{"formula": "monoclinic Hf0.5Zr0.5O2, space group P21/c, doped with scandium (12.5% of cation sites) and containing 3.12% compensating oxygen vacancies", "case": "epitaxially strained to the (001) plane of the polar phase at +2% biaxial strain, in its own lowest-energy orientation, single Hf14Zr14Sc4O62 SQS", "xc": "HSE06 on r2SCAN+rVV10 geometries", "remark": "not checked against measurements", "highest filled level relative to the polar Pca21 film's (aligned at the anions) [eV]": 0.14, "lowest empty level relative to the polar Pca21 film's (aligned at the anions) [eV]": -0.06}
{"formula": "gaseous MoCl5(NHMe)", "case": "name: pentachloro(methylamido)molybdenum", "xc": "G0W0@ωB97X-D3(BJ)//ωB97X-D3(BJ)", "remark": "not checked against measurements", "binding energy of occupied level 7 (counted from the highest, with levels of like energy grouped) [eV]": 12.7, "binding energy of occupied level 8 (counted from the highest, with levels of like energy grouped) [eV]": 12.7, "binding energy of occupied level 9 (counted from the highest, with levels of like energy grouped) [eV]": 13.2, "binding energy of occupied level 10 (counted from the highest, with levels of like energy grouped) [eV]": 13.6, "binding energy of occupied level 11 (counted from the highest, with levels of like energy grouped) [eV]": 13.9, "binding energy of occupied level 12 (counted from the highest, with levels of like energy grouped) [eV]": 14.2}